- PdPt<sub>3</sub>Cu<sub>2</sub> [Fddd, #70]: DFT-r2SCAN bare conduction-electron plasma energy E<sub>p</sub> 2.96 eV, lowest principal unscreened plasma frequency 2.60 eV, plasmonic quality factor −ε<sub>1</sub>/ε<sub>2</sub> at 633 nm 0.70, solar absorptance α<sub>s</sub> (opaque) 29 %, fraction of daylight transmitted by a 10-nm-thick film 20 %, spectral width of the indefinite-permittivity range 0.00 eV
- YZr2Zn [P4mm]: DFT-r2SCAN bare conduction-electron plasma energy E<sub>p</sub> 3.16 eV, lowest principal unscreened plasma frequency 2.03 eV, first (lowest) plasmon energy 14.80 eV, plasmonic quality factor −ε<sub>1</sub>/ε<sub>2</sub> at 633 nm 0.25, solar absorptance α<sub>s</sub> (opaque) 41 %, fraction of daylight transmitted by a 10-nm-thick film 29 %